Compound; Space group; Case; Theory; Remark; Energy of formation [eV]
Ge3Si11; Cm; neutral Si vacancy (site 3 of 11), 28-atom cell, Si-rich; PET-MAD-S 1.6 (machine-learned potential); -; 3.51
GaAl₃P₂As₂; Amm2; neutral As vacancy defect, vs. pure elements, 32 atoms/cell; SOGGA; doubtful: it includes the strain energy of another functional's geometry; 3.59
orthorhombic MnNiGe; Pnma; neutral Ge antisite on the Mn site, vs. pure elements, 24 atoms/cell; PBEsol; -; 2.02
La2Cu4Zn3In; P-4m2; neutral Cu vacancy (site 3 of 3), 30-atom cell, from the pure elements; WC; doubtful: it includes the strain energy of another functional's geometry; 0.45